Y3Ga2InN6 in C2/m
functional: DFT-HSE06
lowest optical-branch frequency at the BZ center (negative for an imaginary mode): -307.7 1/cm

ZnPb₅Se₂Te₄ in P3m1
functional: PET-OMAD-S (machine-learned potential)
lowest optical-branch frequency at the BZ center (negative for an imaginary mode): -25.04 1/cm